Computed values

According to r2SCAN+rVV10, a random alloy of Ba3Bi0.5Sb0.5N (P63/mmc) has an alloy formation energy relative to the end members of 0.5 meV per atom, a regular-solution interaction parameter of 0.009 eV per shared site, a theoretical density of 5.96 g/cm³ and an excess volume relative to Vegard's law of -0.2 %.
At the r2SCAN+U level, a random alloy of NiW0.875Mo0.125O4 (P2/c) shows an alloy formation energy relative to the end members of -0.1 meV per atom, a regular-solution interaction parameter of -0.004 eV per shared site, a spin magnetisation per atom of 0.00 μB per atom, a theoretical density of 7.64 g/cm³ and an excess volume relative to Vegard's law of -0.1 %.